DFT results

| formula | symmetry | case | functional | remark | result |
|---|---|---|---|---|---|
| monoclinic HfO2 | P21/c | Ba on Hf's site next to interstitial H, charge 0, spin 1/2, about C1 symmetry, nucleus: O with 1 O at 2.04 Å and 4 Hf at 2.12 to 2.77 Å, with the most spin | DFT-HSE06 | this charge is never the stable one | ¹⁷O hyperfine coupling (A_xx + A_yy + A_zz)/3 -84.5 MHz; anisotropic part b of the ¹⁷O hyperfine interaction (A∥ = a_iso + 2b) -87.4 MHz; electric quadrupole interaction constant eQV_zz/h of O-17 -7.60 MHz; asymmetry parameter η 0.11; site spin magnetisation (Voronoi-cell integration) 0.530 electrons; atomic s spin population ρ_s (PAW sphere) 0.014 electrons |
| monoclinic ZrO2 | P21/c | F on O's site next to N on O's site, charge -1, spin 1/2, on the O site with 4 Zr at a mean 2.21 Å and the O site with 3 Zr at a mean 2.09 Å, about C1 symmetry, nucleus: O with 4 Zr at 2.14 to 2.27 Å, 3.87 Å from the atom with the most spin | DFT-HSE06 | - | ¹⁷O hyperfine coupling (A_xx + A_yy + A_zz)/3 -0.85 MHz; anisotropic part b of the ¹⁷O hyperfine interaction (A∥ = a_iso + 2b) -3.34 MHz; electric quadrupole interaction constant eQV_zz/h of O-17 -0.70 MHz; asymmetry parameter η 0.27; site spin magnetisation (Voronoi-cell integration) 0.036 electrons; p-orbital spin population in the atom's PAW sphere 0.011 electrons |